* amorphous In-Ga-Zn oxide (In:Ga:Zn = 2:3:1), O atom (bonded to 3 Ga at 1.86 to 2.10 Å), defect-free, quenched sample 4: LAK on r2SCAN geometries (remark: such values missed their lab check; a learned potential made the glass; the sign means little, as η is near 1) oxygen-17 quadrupolar coupling C_Q 3.62 MHz
* a-InGaZnO4 model prepared by cooling at 3 K/ps, O atom (bonded to 1 Ga and 3 Zn; 2.91 Å from the defect) at an O vacancy holding one H (charge -1; as H on metal; the missing O was bonded to 2 Ga and 2 Zn; nearest metals Ga at 1.6 Å, Zn at 1.7 Å, Zn at 2.0 Å, Ga at 2.5 Å and Zn at 3.4 Å): r²SCAN (remark: such values missed their lab check; a learned potential made the glass; it may ionize in a larger cell; metals trap two of the electrons, and in HSE06 such forms are almost never as stable as charge +1) oxygen-17 quadrupolar coupling C_Q -3.70 MHz, quadrupolar asymmetry 0.76
* a-In–Ga–Zn–O with cation ratio In:Ga:Zn = 3:2:1, O atom (bonded to 2 In, 1 Ga and 1 Zn; 2.84 Å from the defect) at an O vacancy (charge 0; the missing O was bonded to 1 In, 1 Ga and 1 Zn; nearest metals In at 1.8 Å, Ga at 2.5 Å, Zn at 2.6 Å, Zn at 2.7 Å and In at 3.3 Å): LAK on r2SCAN geometries (remark: such values missed their lab check; a learned potential made the glass; it may ionize in a larger cell) oxygen-17 quadrupolar coupling C_Q -3.71 MHz
* amorphous oxide of In and Zn in the atomic ratio 5:1, O atom (bonded to 3 In and 1 Zn; 3.93 Å from the defect) at interstitial H (charge -1; as a hydroxyl; nearest metals Zn at 2.5 Å, In at 2.6 Å, In at 2.6 Å, In at 2.7 Å and In at 3.1 Å): r²SCAN (remark: such values missed their lab check; a learned potential made the glass; it may ionize in a larger cell; metals trap two of the electrons, and in HSE06 such forms are almost never as stable as charge +1; includes a lasting rearrangement of the glass) oxygen-17 quadrupolar coupling C_Q -1.90 MHz, quadrupolar asymmetry 0.50
* amorphous oxide of In and Ga in the atomic ratio 1:2, O atom (bonded to 1 In and 3 Ga; 3.41 Å from the defect) at interstitial H (charge +1; as a hydroxyl; nearest metals Ga at 2.4 Å, Ga at 2.4 Å, Ga at 3.0 Å, Ga at 3.1 Å and In at 3.4 Å): r²SCAN (remark: such values missed their lab check; a learned potential made the glass) oxygen-17 quadrupolar coupling C_Q 3.96 MHz, quadrupolar asymmetry 0.61
* a-In–Ga–Zn–O with cation ratio In:Ga:Zn = 3:1:1, O atom (bonded to 3 In and 1 Zn; 3.81 Å from the defect) at interstitial H (charge -1; as a hydroxyl; nearest metals In at 2.4 Å, In at 2.7 Å, In at 2.7 Å, In at 3.0 Å and Ga at 3.2 Å): LAK on r2SCAN geometries (remark: such values missed their lab check; a learned potential made the glass; the structure isn't a minimum in HSE06; it may ionize in a larger cell; metals trap two of the electrons, and in HSE06 such forms are almost never as stable as charge +1) oxygen-17 quadrupolar coupling C_Q 1.87 MHz
* amorphous In-Ga-Zn oxide (In:Ga:Zn = 2:1:1), O atom (bonded to 1 In, 1 Ga and 1 Zn at 1.85 to 2.21 Å), defect-free, quenched sample 8: LAK on r2SCAN geometries (remark: such values missed their lab check; a learned potential made the glass) oxygen-17 quadrupolar coupling C_Q 2.23 MHz
* a-In–Ga–Zn–O with cation ratio In:Ga:Zn = 1:4:1, O atom (bonded to 2 In and 1 Ga; 3.95 Å from the defect) at an O vacancy with one H 2.5 Å away (charge +1; as H on metal; the missing O was bonded to 3 Ga; the metals nearest to the vacant site are Ga at 1.8 Å, Ga at 2.2 Å, Ga at 2.3 Å, Zn at 2.8 Å and Ga at 3.1 Å): r²SCAN (remark: such values missed their lab check; a learned potential made the glass) oxygen-17 quadrupolar coupling C_Q 5.38 MHz, quadrupolar asymmetry 0.36
* amorphous oxide of Ga and Zn in the atomic ratio 1:1, O atom (bonded to 1 Ga and 3 Zn; 3.74 Å from the defect) at interstitial H (charge +1; as a hydroxyl; nearest metals Ga at 2.3 Å, Zn at 2.4 Å, Zn at 2.5 Å, Ga at 2.7 Å and Ga at 2.8 Å): r²SCAN (remark: such values missed their lab check; a learned potential made the glass) oxygen-17 quadrupolar coupling C_Q 1.19 MHz, quadrupolar asymmetry 0.35
* a-In–Ga–Zn–O with cation ratio In:Ga:Zn = 1:3:2, O atom (bonded to 1 In, 2 Ga and 1 Zn; 2.54 Å from the defect) at interstitial H (charge -1; as H on metal; nearest metals Ga at 1.6 Å, Zn at 1.8 Å, Ga at 3.1 Å, In at 3.2 Å and Ga at 3.3 Å): HSE06 on r2SCAN geometries (remark: such values missed their lab check; a learned potential made the glass; usually not the lowest form at this charge) oxygen-17 quadrupolar coupling C_Q 1.52 MHz
* a-In–Ga–Zn–O with cation ratio In:Ga:Zn = 1:3:6, O atom (bonded to 1 In, 1 Ga and 1 Zn; 2.90 Å from the defect) at an O vacancy holding one H (charge -1; as H on metal; the missing O was bonded to 1 In, 1 Ga and 2 Zn; nearest metals Zn at 1.9 Å, Zn at 2.0 Å, Ga at 2.0 Å, In at 2.2 Å and Zn at 2.8 Å): HSE06 on r2SCAN geometries (remark: such values missed their lab check; a learned potential made the glass; it may ionize in a larger cell; metals trap two of the electrons, and in HSE06 such forms are almost never as stable as charge +1) oxygen-17 quadrupolar coupling C_Q 5.08 MHz
* a-In–Ga–Zn–O with cation ratio In:Ga:Zn = 5:1:6, O atom (bonded to 2 In and 2 Zn; 2.73 Å from the defect) at an O vacancy with one H 3.7 Å away (charge -1; as H on metal; the missing O was bonded to 2 In and 2 Zn; the metals nearest to the vacant site are Zn at 1.8 Å, In at 2.0 Å, Zn at 2.3 Å, In at 2.7 Å and In at 3.4 Å): LAK on r2SCAN geometries (remark: such values missed their lab check; a learned potential made the glass; it may ionize in a larger cell; metals trap two of the electrons, and in HSE06 such forms are almost never as stable as charge +1) oxygen-17 quadrupolar coupling C_Q -1.71 MHz
* a-In–Ga–Zn–O with cation ratio In:Ga:Zn = 10:1:1, O atom (bonded to 3 In and 1 Zn; 3.01 Å from the defect) at an O vacancy holding one H (charge -1; as H on metal; the missing O was bonded to 2 In and 1 Ga; nearest metals In at 1.6 Å, In at 2.1 Å, Ga at 2.4 Å, Zn at 3.6 Å and In at 3.9 Å): LAK on r2SCAN geometries (remark: such values missed their lab check; a learned potential made the glass; it may ionize in a larger cell; metals trap two of the electrons, and in HSE06 such forms are almost never as stable as charge +1) oxygen-17 quadrupolar coupling C_Q 2.03 MHz
* amorphous In-Zn oxide (In:Zn = 2:1), O atom (bonded to 3 In; 3.61 Å from the defect) at interstitial H (charge +1; as a hydroxyl; nearest metals Zn at 2.3 Å, In at 2.6 Å, In at 2.7 Å, In at 2.8 Å and In at 3.0 Å): HSE06 on r2SCAN geometries (remark: such values missed their lab check; a learned potential made the glass) oxygen-17 quadrupolar coupling C_Q 4.91 MHz
* amorphous oxide of In and Ga in the atomic ratio 2:1, O atom (bonded to 3 In and 1 Ga; 3.58 Å from the defect) at interstitial H (charge -1; as a hydroxyl; nearest metals Ga at 2.5 Å, In at 2.6 Å, In at 2.7 Å, Ga at 2.8 Å and In at 3.5 Å): LAK on r2SCAN geometries (remark: such values missed their lab check; a learned potential made the glass; it may ionize in a larger cell; metals trap two of the electrons, and in HSE06 such forms are almost never as stable as charge +1) oxygen-17 quadrupolar coupling C_Q 3.39 MHz
* amorphous In-Ga-Zn oxide (In:Ga:Zn = 4:1:1), O atom (of a hydroxyl; neighbours In at 2.09 Å (which has 5 O), In at 2.28 Å (6 O), In at 2.41 Å (6 O); H at 0.972 Å; 0.97 Å from the defect) at interstitial H (charge +1; as a hydroxyl; nearest metals In at 2.5 Å, In at 2.5 Å, In at 2.8 Å, In at 3.0 Å and In at 3.3 Å): r²SCAN (remark: such values missed their lab check; a learned potential made the glass) oxygen-17 quadrupolar coupling C_Q -5.46 MHz, quadrupolar asymmetry 0.51
* amorphous oxide of Ga and Zn in the atomic ratio 1:2, O atom (bonded to 2 Ga and 1 Zn at 1.83 to 1.89 Å), defect-free, melt-quenched sample 3: LAK on r2SCAN geometries (remark: such values missed their lab check; a learned potential made the glass) oxygen-17 quadrupolar coupling C_Q 5.52 MHz
* amorphous In-Zn oxide (In:Zn = 1:2), O atom (bonded to 2 In and 2 Zn; 3.29 Å from the defect) at an O vacancy (charge 0; the missing O was bonded to 3 Zn; nearest metals Zn at 1.5 Å, Zn at 1.7 Å, Zn at 1.7 Å, Zn at 2.9 Å and Zn at 3.2 Å): r²SCAN (remark: such values missed their lab check; a learned potential made the glass) oxygen-17 quadrupolar coupling C_Q -2.21 MHz, quadrupolar asymmetry 0.65
* a-In–Ga–Zn–O with cation ratio In:Ga:Zn = 1:1:4, O atom (bonded to 2 Ga and 2 Zn; 2.59 Å from the defect) at interstitial H (charge -1; as a hydroxyl; nearest metals Ga at 2.4 Å, Ga at 2.6 Å, Ga at 2.6 Å, Zn at 2.7 Å and Zn at 2.8 Å): HSE06 on r2SCAN geometries (remark: such values missed their lab check; a learned potential made the glass; it may ionize in a larger cell; metals trap two of the electrons, and in HSE06 such forms are almost never as stable as charge +1; includes a lasting rearrangement of the glass) oxygen-17 quadrupolar coupling C_Q 4.58 MHz
* amorphous oxide of In and Ga in the atomic ratio 1:5, O atom (bonded to 3 Ga; 3.32 Å from the defect) at an O vacancy (charge 0; the missing O was bonded to 2 In and 2 Ga; nearest metals Ga at 1.0 Å, Ga at 2.2 Å, In at 2.2 Å, In at 2.8 Å and Ga at 3.2 Å): LAK on r2SCAN geometries (remark: such values missed their lab check; a learned potential made the glass) oxygen-17 quadrupolar coupling C_Q 5.71 MHz
* amorphous In-Ga-Zn oxide (In:Ga:Zn = 1:2:1), O atom (bonded to 2 Ga and 1 Zn; 3.60 Å from the defect) at an O vacancy holding one H (charge -1; as H on metal; the missing O was bonded to 1 In, 1 Ga and 1 Zn; nearest metals Ga at 1.8 Å, Zn at 2.1 Å, In at 2.6 Å, Zn at 3.0 Å and Ga at 3.2 Å): LAK on r2SCAN geometries (remark: such values missed their lab check; a learned potential made the glass; it may ionize in a larger cell; metals trap two of the electrons, and in HSE06 such forms are almost never as stable as charge +1) oxygen-17 quadrupolar coupling C_Q 5.11 MHz
* amorphous In-Ga oxide (In:Ga = 3:1), O atom (bonded to 3 In and 1 Ga at 2.07 to 2.21 Å), defect-free, quenched sample 7: LAK on r2SCAN geometries (remark: such values missed their lab check; a learned potential made the glass) oxygen-17 quadrupolar coupling C_Q 2.16 MHz
* amorphous oxide of Ga and Zn in the atomic ratio 2:1, O atom (of a hydroxyl; neighbours Ga at 1.84 Å (which has 4 O), Zn at 1.89 Å (4 O); H at 0.987 Å; 0.99 Å from the defect) at interstitial H (charge +1; as a hydroxyl; nearest metals Zn at 2.4 Å, Ga at 2.5 Å, Ga at 2.8 Å, Ga at 2.8 Å and Ga at 2.9 Å): HSE06 on r2SCAN geometries (remark: such values missed their lab check; a learned potential made the glass; includes a lasting rearrangement of the glass) oxygen-17 quadrupolar coupling C_Q 6.82 MHz, quadrupolar asymmetry 0.72
* amorphous oxide of In and Zn in the atomic ratio 1:1, O atom (of a hydroxyl; neighbours Zn at 2.18 Å (which has 5 O), In at 2.24 Å (5 O), In at 2.25 Å (5 O); H at 0.986 Å; 0.99 Å from the defect) at interstitial H (charge +1; as a hydroxyl; nearest metals Zn at 2.3 Å, Zn at 2.3 Å, Zn at 2.6 Å, In at 2.6 Å and In at 2.8 Å): r²SCAN (remark: such values missed their lab check; a learned potential made the glass) oxygen-17 quadrupolar coupling C_Q -4.45 MHz, quadrupolar asymmetry 0.66